Simulation summary

the gas-phase dissociative ionization e⁻ + AlI3 → AlI2 + I⁺ + 2 e⁻
functional: B2GP-PLYP-D3(BJ)//ωB97X-D3(BJ)
remark: not checked against measurements
thermochemical threshold energy at 0 K: 13.58 eV

gas-phase dissociative electron attachment e⁻ + ZrF4(NHMe2) → ZrF3(NHMe2) + F⁻
functional: ωB97M-V//ωB97X-D3(BJ)
remark: not checked against measurements
thermochemical threshold energy at 0 K: 3.45 eV